{"compound": "nickel", "space_group": "Fm-3m", "system": "bound vacancy–nitrogen pair, ferromagnetic, N next to 5 Ni", "method": "RPBE", "remark": "rough, from a coarse k-mesh", "V_rel [Å^3]": 3.0}
{"compound": "monoclinic zirconia", "space_group": "P21/c", "system": "N substituting for O (N_O), in its lowest form at each charge", "method": "DFT-HSE06", "remark": "not checked against measurements", "trace of the relaxation volume tensor for q = +4, E_F at the VBM [Å^3]": 8.9, "relaxation volume for q = +4, E_F at the CBM [Å^3]": 6.6}
{"compound": "beta-nickel monoaluminide", "system": "Mg substituting for Ni (Mg_Ni)", "method": "DFT-PBEsol", "remark": "not checked against measurements", "V_rel [Å^3]": 9.3, "strain derivative of the formation energy under tensile biaxial strain in the (001) plane [meV/%]": -69, "dE_f/dε (uniaxial stress ∥ [100], tensile ε > 0) [meV/%]": -21}
{"compound": "alpha-titanium", "space_group": "P63/mmc", "system": "substitutional In dopant (In_Ti)", "method": "DFT-PBEsol", "remark": "this method missed its lab check", "V_rel [Å^3]": 3.8, "strain derivative of the formation energy under tensile biaxial strain in the (001) plane [meV/%]": -1, "dE_f/dε (uniaxial stress ∥ [100], tensile ε > 0) [meV/%]": 0}
{"compound": "beta-silicon nitride", "system": "S substituting for N (S_N), in its lowest form at each charge", "method": "DFT-r2SCAN", "remark": "a doubtful state; not checked against measurements", "trace of the relaxation volume tensor for q = -1, E_F at the VBM [Å^3]": 10.3, "relaxation volume for q = -1, E_F at the CBM [Å^3]": 8.0, "dE_f/dε_∥ ((001) biaxial strain, tension positive, charge state -1, E_F = E_VBM) [meV/%]": -386, "minimum ∂E_form/∂ε over orientations, uniaxial tension along [100] with lateral relaxation, charge state -1, Fermi level at E_v [meV/%]": -181, "upper limit over orientations of the formation energy vs. tensile strain slope, uniaxial stress along [100], charge -1, Fermi energy at the valence band edge [meV/%]": -52}
{"compound": "IGZO", "space_group": "P2/m", "system": "vacancy–Zn defect pair (V_O–Zn_Ga), with its cations ordered, in its lowest form at each charge", "method": "DFT-HSE06", "remark": "not checked against measurements", "trace of the relaxation volume tensor for q = +1, E_F at the VBM [Å^3]": 4.5, "relaxation volume for q = +1, E_F at the CBM [Å^3]": 8.2, "dE_f/dε_∥ ((001) biaxial strain, tension positive, charge state +1, E_F = E_VBM) [meV/%]": -80, "strain coefficient of the formation energy for uniaxial stress along [100], tension positive, charge state q = +1, E_F = VBM [meV/%]": -46}
{"compound": "Ni2Al3", "space_group": "P-3m1", "system": "interstitial C", "method": "DFT-r2SCAN", "Ω_rel (supercell size: 180 sites) [Å^3]": 8.1, "separation between the defect atom and its nearest Ni neighbour [angstrom]": 1.83, "net atomic charge of the C defect atom from Bader analysis [e]": -2.46}
{"compound": "diamond cubic silicon", "space_group": "Fd-3m", "system": "Zn–As defect pair (Zn_Si–As_Si), in its lowest form at each charge", "method": "DFT-r2SCAN", "Ω_rel at q = 0 [Å^3]": 3.7, "lowest (most negative or least positive) strain derivative of the formation energy among defect orientations, (001) biaxial tension, q = 0 [meV/%]": -60, "maximum dE_f/dε over defect orientations for biaxial tensile strain in the (001) plane, charge state 0 [meV/%]": -13, "dE_f/dε for uniaxial stress ∥ [110] (ε > 0 in tension, q = 0, min. over orientations) [meV/%]": -43, "highest slope of formation energy vs. tensile strain among defect orientations, uniaxial stress along [110], charge 0 [meV/%]": 20}